First-principles data

## C13H14MnNO3 in C2
r2SCAN+rVV10 results
electrons per atom (filled shells, C 2p): 2.7
band centre from the valence band top (filled shells, C 2p): -5.19 eV
electrons per atom (filled shells, O 2p): 4.5
band centre from the valence band top (filled shells, O 2p): -4.99 eV

## Bi17W3O34 (bismuth tungsten oxide) in P1
r2SCAN+U results
electrons per atom (filled shells, Bi 6s): 1.7
band centre from the valence band top (filled shells, Bi 6s): -9.75 eV
electrons per atom (filled shells, Bi 6p): 1.4
band centre from the valence band top (filled shells, Bi 6p): -5.02 eV
electrons per atom (filled shells, W 5d): 3.0
band centre from the valence band top (filled shells, W 5d): -5.98 eV

## barium superoxide in C2/c
r²SCAN results
electrons per atom (filled shells, Ba 5p): 6.0
band centre from the Fermi level (filled shells, Ba 5p): -11.96 eV
electrons per atom (filled shells, O 2p): 4.2
band centre from the Fermi level (filled shells, O 2p): -4.68 eV

## SrP3 (strontium phosphide) in C2/m
r²SCAN results
electrons per atom (filled shells, P 3p): 3.8
band centre from the valence band top (filled shells, P 3p): -3.75 eV